First-principles data

* Al4AgCo2 (R-3m, #166): EAM (force field) (remark: doubtful: it relaxed to a cell whose proportions differ from the given one's by over 8%) softest optical mode frequency at q = 0 (negative if unstable) 48.26 cm⁻¹
* Fe2Y3B2N3 (I4/mmm, #139): optB86b-vdW+SOC net magnetic moment μ 0.23 μB per atom
* Pb3HgTe4 (Pm-3m, #221): DFT-LDA formation energy -0.29 eV atom⁻¹
* Cu3Au-type InPt3, Rh atom occupying an In lattice site (Rh_{In}), sublattice concentration 1/8: LAK density of states within about 0.4 eV of the Fermi energy 0.821 states/eV per atom